Simulation summary

Within r2SCAN+rVV10, the band of the bend of OH bonded to Si (mixed with the Si-O stretch of OH bonded to Si; motion of the slab's own bonds; the higher in wavenumber of 2 such; one mode per cell) at the reacting site before the step Ga-O-H* + HfCl4 → Ga-O-HfCl3* + HCl (earlier: GaMe3 binds at O-H and loses Me as CH4, then H2O replaces the grafted group's Me with OH, releasing CH4 (twice)) on alpha-cristobalite SiO₂ (101) surface carrying 4.9 × 10¹⁴ single silanols/cm² (slab model with a cell area of 1.6 nm²) (remark: not checked against measurements) is found to have an IR intensity per cell with the field normal to the surface of 310 km/mol. Within r2SCAN+rVV10, the band of the Hf-O stretch of O bonded to two Al and Hf (mixed with the Al-O stretch of O bonded to two Al and Hf; one mode per cell) at the reacting site after the step O-H* + HfCl4 → O-HfCl3* + HCl on hydroxyl-terminated α-Al₂O₃(0001) (15.3 μ-OH/nm²) (slab model with a cell area of 1.4 nm²) (remark: not checked against measurements; the product may have lower forms) is found to have an IR intensity per cell with the field normal to the surface of 120 km/mol. Within rev-vdW-DF2, the band of the antisymmetric C-H stretch of CH3 bonded to Ru (2 modes per cell) at the reacting site after the step InMe3 → InMe2* + Me* on Ru(0001) with 0.25 ML of O in hcp hollows, (2×2) (slab model with a cell area of 1.0 nm²) (remark: not checked against measurements; the product may have lower forms) is found to have an IR intensity per cell with the field normal to the surface of 0.0 km/mol. Within GGA-PBEsol, the band of the rock of CH3 bonded to C (mixed with the Hf-N stretch of N bonded to two C and Hf; rock of CH2 bonded to C and N; the lower in wavenumber of 2 such; one mode per cell) at the reacting site after the step Si-H* + Hf(NEt2)4 → Si-Hf(NEt2)3* + HNEt2 on Si(100)-(2×1):H with one H bonded to each Si of every dimer (slab model with a cell area of 1.2 nm²) (remark: not checked against measurements; the product may have lower forms) is found to have an IR intensity per cell with the field normal to the surface of 0.0 km/mol. Within GGA-PBEsol, the band of the rock of NH2 bonded to Hf (one mode per cell) at the reacting site after the step N-HfCl2(NH2)* + NH3 → N-HfCl(NH2)2* + HCl (earlier: HfCl4 binds at N-H and loses Cl as HCl, then NH3 replaces the grafted group's Cl with NH2, releasing HCl) on β-Si3N4(0001) with 6.0 NH2 and 6.0 NH per nm² (1.5 nm² cell) (remark: not checked against measurements; the product may have lower forms; less sure, as it couples to atoms that were held; rough, from few k-points) is found to have an I_IR per cell (in-plane, x + y) of 110 km/mol. Within GGA-PBEsol, the band of the O-H stretch of OH bonded to Hf (one mode per cell) at the reacting site before the step O-H* + Si(nPr)Cl3 → O-Si(nPr)Cl2* + HCl on OH-covered monoclinic HfO₂(1̄11) (2.3 terminal OH nm⁻², 2.3 bridging OH nm⁻²) (slab model with a cell area of 1.3 nm²) (remark: not checked against measurements; rough, from few k-points) is found to have an I_IR per cell (in-plane, x + y) of 9.9 km/mol. Within r2SCAN+rVV10, the band of the scissor of SiH2 bonded to two O (mixed with the Si-O stretch of O bonded to Ga and Si; one mode per cell) at the reacting site after the step O-SiH3* + H2O → O-SiH2(OH)* + H2 (earlier: SiH3(NiPr2) binds at O-H and loses NiPr2 as HNiPr2) on a-InGaZnO₄ (6.9 OH/nm²) (slab model with a cell area of 1.2 nm²) (remark: not checked against measurements; one small patch, and a learned potential made the glass; the product may have lower forms) is found to have an IR intensity per cell with the field normal to the surface of 11 km/mol.